Relaxed structures from a DFT study of the reaction Ru(Me-amd)* → Ru* + Me-amd* on Ru(10-15) precovered with 13.3 O per nm²

They can include metastable forms and reference structures, such as a clean host or a free molecule. Learned potentials proposed many of the starting structures, and made any amorphous part.

A slab (O18Ru80), relaxed in rev-vdW-DF2 with the first 40 atoms held:
98
Lattice="12.5651 0 0 -1.1695 10.7792 0 0 0 25" pbc="T T F"
Ru 6.883 0.747 6
Ru 6.591 3.442 6
Ru 6.299 6.136 6
Ru 6.006 8.831 6
Ru 0.308 0.034 6.134
Ru 0.016 2.728 6.134
Ru -0.276 5.423 6.134
Ru -0.569 8.118 6.134
Ru 4.544 1.856 6.803
Ru 4.252 4.551 6.803
Ru 3.96 7.246 6.803
Ru 3.667 9.941 6.803
Ru 10.535 1.143 6.937
Ru 10.242 3.838 6.937
Ru 9.95 6.533 6.937
Ru 9.657 9.227 6.937
Ru 2.498 0.271 7.607
Ru 2.205 2.966 7.607
Ru 1.913 5.661 7.607
Ru 1.621 8.355 7.607
Ru 8.196 2.252 7.741
Ru 7.903 4.947 7.741
Ru 7.611 7.642 7.741
Ru 7.318 10.337 7.741
Ru 0.159 1.381 8.411
Ru -0.134 4.075 8.411
Ru -0.426 6.77 8.411
Ru -0.718 9.465 8.411
Ru 6.149 0.667 8.544
Ru 5.857 3.362 8.544
Ru 5.564 6.057 8.544
Ru 5.272 8.752 8.544
Ru 10.385 2.49 9.214
Ru 10.092 5.185 9.214
Ru 9.8 7.88 9.214
Ru 9.508 10.574 9.214
Ru 3.81 1.777 9.348
Ru 3.518 4.471 9.348
Ru 3.225 7.166 9.348
Ru 2.933 9.861 9.348
Ru 8.345 0.907 9.993
Ru 8.052 3.613 9.987
Ru 7.784 6.307 9.99
Ru 7.463 8.98 10
Ru 1.765 0.178 10.148
Ru 1.166 5.581 10.142
Ru 0.88 8.285 10.144
Ru 1.463 2.891 10.152
Ru 5.95 2.002 10.829
Ru 5.692 4.707 10.833
Ru 5.392 7.404 10.808
Ru 5.101 10.086 10.841
Ru 11.972 1.29 10.914
Ru 11.687 3.994 10.909
Ru 11.402 6.692 10.918
Ru 11.072 9.383 10.903
Ru 4.012 0.435 11.647
Ru 3.699 3.106 11.626
Ru 3.409 5.816 11.64
Ru 3.119 8.527 11.627
Ru 8.769 10.488 11.716
Ru 9.697 2.436 11.776
Ru 9.389 5.115 11.778
Ru 9.091 7.848 11.797
Ru 1.577 1.516 12.457
Ru 1.312 4.231 12.517
Ru 1.046 6.908 12.479
Ru 0.7 9.602 12.522
Ru 7.556 0.818 12.568
Ru 7.312 3.524 12.55
Ru 6.926 6.204 12.566
Ru 6.72 8.944 12.613
O 9.446 0.968 13.172
Ru 11.868 2.659 13.162
O 9.179 3.757 13.223
Ru 11.591 5.323 13.167
O 8.801 6.442 13.186
Ru 11.259 7.986 13.245
Ru 10.905 10.688 13.232
O 2.9 0.323 13.285
O 2.646 2.976 13.293
O 2.401 5.698 13.346
Ru 4.81 7.272 13.349
O 2.061 8.392 13.295
Ru 5.106 4.711 13.369
Ru 4.47 10.052 13.408
Ru 5.342 1.977 13.464
O 9.686 9.095 13.512
O 7.205 2.166 14.025
O 0.406 1.353 14.147
O 0.159 4.089 14.218
O -0.119 6.8 14.178
O 7.278 9.044 14.241
O -0.391 9.483 14.246
O 6.08 6.13 14.433
O 4.429 8.573 14.645
O 5.123 0.524 14.716
O 4.898 3.429 14.701
